DFT results

Within PET-MAD-S 1.6 (machine-learned potential), Sr3PbTe4 (Pmmm) is found to have a B_0 of 37 GPa. Within MACE-MPA-0+D3(BJ) (machine-learned potential), ScTeBr (C2/m, no. 12) is found to have a B_0 of 20 GPa. Ta2Al3In (Fmmm) was studied in PET-MAD-S 1.6 (machine-learned potential), where its B_0 equals 89 GPa. Within MACE-MPA-0 (machine-learned potential), AgNi₂Nb (P4/mmm, no. 123) is found to have a B_0 of 133 GPa.